Computed values

According to PBEsol+DMFT, SrFe2O4 (Imma) has a max. long-lived d moment (PM state) of 4.753 Bohr magnetons and a largest instantaneous d-electron local moment of 4.776 Bohr magnetons.
At the SCAN level, C$_7$H$_8$N$_4$Te (No. 4) (at 3 GPa) shows an orientationally averaged effective hole mass (harmonic average) of 1.727 m_e.